Computed values

DFT-HSE06 run on MgPd2Zn [P4/mmm, tetragonal], P4/mmm order with 33% unlike pairs (remark: doubtful: it includes the strain energy of another functional's geometry) finished: energy relative to the Fm-3m ordering = 8.527 meV atom⁻¹
BEEF-vdW run on VCo2Ga [P4/mmm, tetragonal], P4/mmm order with 67% unlike pairs (remark: doubtful: it includes the strain energy of another functional's geometry) finished: energy relative to the Fm-3m ordering = 109.5 meV atom⁻¹
DFT (LDA) run on TaTiW2 [P42/mmc] (remark: doubtful: it includes the strain energy of another functional's geometry) finished: energy relative to the Fm-3m ordering = 12.63 meV atom⁻¹
DFT-r2SCAN run on CeAgCd2 [P4_2/mmc, tetragonal] (remark: doubtful: it includes the strain energy of another functional's geometry) finished: energy relative to the Fm-3m ordering = 131.6 meV atom⁻¹
SevenNet-l3i5 (machine-learned potential) run on Hf2Zr6ON [P4/mmm, tetragonal], P4/mmm order with 67% unlike pairs finished: energy relative to the Fm-3m ordering = -5.774 meV atom⁻¹
DFT-r2SCAN run on HfCo2Ga [P4_2/mmc, tetragonal] (remark: doubtful: it includes the strain energy of another functional's geometry) finished: energy relative to the Fm-3m ordering = 142.4 meV atom⁻¹
DFT (LDA) run on ScCo2Sn [P4/mmm, tetragonal], P4/mmm order with 33% unlike pairs (remark: doubtful) finished: energy relative to the Fm-3m ordering = 188.4 meV atom⁻¹
LAK run on Sr2HgSn [Pm-3m, cubic] (remark: doubtful: it includes the strain energy of another functional's geometry) finished: energy relative to the Fm-3m ordering = 81.78 meV atom⁻¹